MgIr₂O₄ [Fd3̄m]
functional: PBEsol
me*: 0.53 m0

SnGeC₆ [P4̄2m]
functional: PBE
me*: 0.53 m0

hexagonal CdTe
functional: LDA
me*: 0.06 m0
experiment: CdTe (zincblende, F-43m): electron mass 0.096 m_e (298 K)

Mg₃HgSeSTe₂ [P3m1]
functional: PBEsol
me*: 0.11 m0